Calculated properties

monoclinic Zn2OsH6 (P21/c), start: r²SCAN by G₀W₀@r²SCAN → minimum direct G0W0 band gap (r2SCAN starting point) 3.06 eV, direct QP gap minus fundamental QP gap (G_0W_0 from r2SCAN) 0.03 eV
trigonal Zn2NaKP2 (P-3m1), start: r²SCAN by G₀W₀@r²SCAN → minimum direct G0W0 band gap (r2SCAN starting point) 2.18 eV, direct QP gap minus fundamental QP gap (G_0W_0 from r2SCAN) 0.00 eV
olivine-type ScLiSiO4 by G₀W₀@r²SCAN → minimum direct G0W0 band gap (r2SCAN starting point) 8.12 eV, direct QP gap minus fundamental QP gap (G_0W_0 from r2SCAN) 0.00 eV
trigonal Sr2SCl2 (P-3m1) by G₀W₀@r²SCAN → minimum direct G0W0 band gap (r2SCAN starting point) 6.31 eV, direct QP gap minus fundamental QP gap (G_0W_0 from r2SCAN) 0.18 eV
cristobalite-like BPO4 by G₀W₀@r²SCAN → minimum direct G0W0 band gap (r2SCAN starting point) 11.52 eV, direct QP gap minus fundamental QP gap (G_0W_0 from r2SCAN) 0.26 eV
LaCd3P3 (P63/mmc), start: r²SCAN by G₀W₀@r²SCAN → minimum direct G0W0 band gap (r2SCAN starting point) 1.53 eV, direct QP gap minus fundamental QP gap (G_0W_0 from r2SCAN) 0.46 eV
cubic GaMgF3 (Pm-3m) by G₀W₀@r²SCAN → minimum direct G0W0 band gap (r2SCAN starting point) 6.61 eV, direct QP gap minus fundamental QP gap (G_0W_0 from r2SCAN) 0.03 eV
orthorhombic ZnMgF4 (Cmmm) by G₀W₀@r²SCAN → minimum direct G0W0 band gap (r2SCAN starting point) 9.93 eV, direct QP gap minus fundamental QP gap (G_0W_0 from r2SCAN) 0.04 eV